Relaxed structures from a DFT study of P on Pt's site at the top of the slip by 1/6[11-2] on (111) in Pt (Fm-3m)

They can include metastable forms and reference structures, such as a clean host or a free molecule. Learned potentials proposed many of the starting structures, and made any amorphous part.

A guest at one site (PPt119), relaxed in r2SCAN with the slip held:
120
Lattice="8.3613 -4.8274 0 0 9.6548 0 -0.1672 1.5126 22.8473" pbc="T T T"
Pt 5.569 -1.597 1.091
Pt 1.41 0.805 1.087
Pt 4.148 0.823 1.119
Pt 6.95 0.803 1.092
Pt 0.004 3.217 1.1
Pt 2.792 3.206 1.088
Pt 5.572 3.217 1.08
Pt 1.393 5.617 1.091
Pt 4.192 5.634 1.084
Pt 6.986 5.639 1.092
Pt 0.001 8.035 1.083
Pt 2.789 8.045 1.075
Pt 4.19 -0.796 3.325
Pt 5.56 1.592 3.33
Pt 4.206 4.027 3.33
Pt 1.399 8.814 3.324
Pt 6.998 -0.825 3.378
Pt 0.102 1.569 3.379
Pt 1.467 3.969 3.38
Pt 6.975 4.01 3.353
Pt 0.014 6.392 3.368
Pt 2.801 6.435 3.35
Pt 5.624 6.437 3.367
P 2.471 1.824 3.907
Pt 2.775 0.027 5.526
Pt 4.155 2.415 5.547
Pt 5.584 -0.008 5.61
Pt 6.961 2.377 5.616
Pt 5.583 4.805 5.632
Pt 1.416 7.245 5.629
Pt 4.209 7.262 5.611
Pt -0.012 9.607 5.646
Pt 6.971 -2.433 5.665
Pt 0.014 4.834 5.669
Pt 2.818 4.865 5.651
Pt 1.331 2.45 5.78
Pt 5.573 -1.598 7.914
Pt 1.387 0.781 7.926
Pt 4.164 0.814 7.862
Pt 6.953 0.799 7.919
Pt 2.801 3.239 7.931
Pt 5.574 3.206 7.889
Pt 1.409 5.636 7.923
Pt 4.205 5.65 7.905
Pt 6.976 5.615 7.921
Pt -0.002 8.014 7.905
Pt 2.798 8.055 7.878
Pt -0.03 3.236 7.989
Pt 4.166 -0.807 10.191
Pt 0.001 1.618 10.236
Pt 2.791 1.61 10.199
Pt 5.572 1.624 10.199
Pt 1.383 4.019 10.24
Pt 4.197 4.019 10.206
Pt 6.994 4.03 10.213
Pt 0.001 6.432 10.217
Pt 2.79 6.414 10.212
Pt 5.576 6.435 10.212
Pt 1.408 8.84 10.2
Pt 6.927 -0.786 10.259
Pt 1.231 0.706 12.546
Pt 4.018 0.705 12.537
Pt 5.405 3.123 12.548
Pt 8.195 3.126 12.547
Pt 2.621 7.947 12.541
Pt 5.405 -1.707 12.551
Pt 8.194 -1.705 12.571
Pt 6.8 0.717 12.564
Pt 2.622 3.117 12.553
Pt 1.224 5.538 12.562
Pt 4.01 5.531 12.551
Pt 6.797 5.536 12.551
Pt 4.014 -0.9 14.84
Pt 2.619 1.512 14.847
Pt 5.402 1.514 14.847
Pt 6.799 3.924 14.846
Pt 2.622 6.343 14.848
Pt 5.41 6.339 14.847
Pt 1.228 8.751 14.841
Pt 8.196 -3.32 14.85
Pt 6.801 -0.901 14.856
Pt 8.193 1.513 14.854
Pt 1.227 3.928 14.86
Pt 4.012 3.929 14.851
Pt 6.803 -2.51 17.116
Pt 2.621 -0.098 17.11
Pt 5.403 -0.095 17.113
Pt 8.191 -0.095 17.125
Pt 1.227 2.317 17.119
Pt 4.011 2.319 17.115
Pt 6.797 2.317 17.115
Pt 2.621 4.732 17.119
Pt 5.41 4.732 17.116
Pt 8.197 4.728 17.109
Pt 1.226 7.143 17.112
Pt 4.017 7.145 17.109
Pt 5.408 -1.706 19.383
Pt 8.197 -1.706 19.39
Pt 1.228 0.711 19.382
Pt 4.011 0.711 19.385
Pt 6.803 0.705 19.385
Pt 2.619 3.123 19.396
Pt 5.403 3.12 19.387
Pt 8.194 3.12 19.382
Pt 1.227 5.534 19.389
Pt 4.012 5.533 19.384
Pt 6.799 5.531 19.378
Pt 2.621 7.954 19.374
Pt 8.18 -3.323 21.645
Pt 5.418 1.506 21.649
Pt 2.62 6.357 21.645
Pt 4.019 -0.899 21.655
Pt 6.802 -0.905 21.666
Pt 2.623 1.515 21.67
Pt 8.197 1.515 21.666
Pt 1.224 3.928 21.673
Pt 4.011 3.922 21.672
Pt 6.799 3.921 21.657
Pt 5.403 6.338 21.656
Pt 1.226 8.759 21.653

A guest at one site (PPt119), relaxed in r2SCAN with the slip held:
120
Lattice="8.3613 -4.8274 0 0 9.6548 0 -0.1672 1.5126 22.8473" pbc="T T T"
P 1.053 1.001 0.563
Pt 5.59 -1.618 1.109
Pt 4.198 0.796 1.132
Pt 7.003 0.789 1.09
Pt 0.042 3.169 1.102
Pt 2.803 3.162 1.106
Pt 5.602 3.215 1.093
Pt 1.41 5.609 1.093
Pt 4.212 5.61 1.09
Pt 7.032 5.62 1.1
Pt 2.804 8.033 1.132
Pt 0.057 8.059 1.103
Pt 2.765 1.592 3.347
Pt 1.397 8.877 3.345
Pt 4.178 -0.803 3.377
Pt 6.978 -0.804 3.37
Pt 0.009 1.602 3.393
Pt 5.568 1.606 3.368
Pt 1.398 4.022 3.372
Pt 4.168 4.011 3.366
Pt 6.97 4.019 3.371
Pt 2.789 6.444 3.369
Pt 5.58 6.429 3.37
Pt 0.005 6.453 3.366
Pt 2.78 0.003 5.627
Pt 5.57 0.004 5.644
Pt 1.397 2.415 5.634
Pt 6.97 2.407 5.64
Pt 0 4.824 5.64
Pt 2.794 4.827 5.641
Pt 5.578 4.829 5.638
Pt 4.177 7.243 5.644
Pt 0.001 9.65 5.633
Pt 6.952 -2.404 5.66
Pt 4.192 2.42 5.653
Pt 1.395 7.229 5.65
Pt 5.568 -1.607 7.917
Pt 1.393 0.807 7.903
Pt 4.175 0.806 7.909
Pt 6.967 0.803 7.911
Pt -0.001 3.217 7.91
Pt 2.787 3.215 7.909
Pt 5.58 3.219 7.911
Pt 1.395 5.627 7.911
Pt 4.183 5.63 7.91
Pt 6.971 5.633 7.909
Pt 0.004 8.047 7.905
Pt 2.784 8.049 7.907
Pt 4.183 -0.806 10.207
Pt 6.97 -0.804 10.211
Pt -0.001 1.61 10.208
Pt 2.788 1.608 10.211
Pt 5.575 1.605 10.21
Pt 1.395 4.027 10.204
Pt 4.179 4.019 10.208
Pt 6.963 4.019 10.2
Pt 0.002 6.438 10.205
Pt 2.787 6.438 10.206
Pt 5.573 6.435 10.208
Pt 1.393 8.854 10.205
Pt 5.407 -1.705 12.545
Pt 8.195 -1.708 12.542
Pt 1.226 0.706 12.545
Pt 4.015 0.708 12.548
Pt 6.801 0.709 12.546
Pt 2.619 3.12 12.543
Pt 5.408 3.123 12.542
Pt 8.194 3.122 12.535
Pt 1.225 5.535 12.541
Pt 4.011 5.537 12.541
Pt 6.799 5.535 12.538
Pt 2.621 7.95 12.54
Pt 8.193 -3.313 14.838
Pt 4.015 -0.9 14.848
Pt 6.801 -0.901 14.84
Pt 5.406 1.512 14.848
Pt 8.197 1.517 14.835
Pt 1.224 3.926 14.838
Pt 4.006 3.916 14.837
Pt 6.802 3.925 14.833
Pt 2.623 6.339 14.836
Pt 5.405 6.336 14.835
Pt 1.231 8.763 14.835
Pt 2.619 1.511 14.852
Pt 6.793 -2.515 17.099
Pt 2.628 -0.091 17.127
Pt 5.411 -0.099 17.116
Pt 8.195 -0.087 17.1
Pt 1.224 2.319 17.115
Pt 4.013 2.307 17.127
Pt 6.806 2.32 17.106
Pt 2.615 4.727 17.105
Pt 5.395 4.713 17.087
Pt 8.195 4.738 17.103
Pt 4.014 7.138 17.107
Pt 1.235 7.165 17.086
Pt 5.394 -1.705 19.381
Pt 8.178 -1.695 19.358
Pt 1.236 0.71 19.401
Pt 4.001 0.714 19.422
Pt 6.792 0.72 19.38
Pt 2.623 3.113 19.4
Pt 5.416 3.117 19.387
Pt 8.211 3.127 19.372
Pt 1.232 5.549 19.354
Pt 4.019 5.518 19.374
Pt 6.792 5.523 19.353
Pt 2.628 7.943 19.387
Pt 8.162 -3.334 21.617
Pt 6.764 -0.879 21.64
Pt 1.229 3.964 21.619
Pt -0.156 6.336 21.647
Pt 5.417 6.332 21.649
Pt 4.001 -0.891 21.682
Pt 5.391 1.518 21.682
Pt 4.043 3.915 21.677
Pt 6.83 3.906 21.663
Pt 2.653 6.325 21.664
Pt 1.25 8.732 21.677
Pt 2.576 1.537 21.802
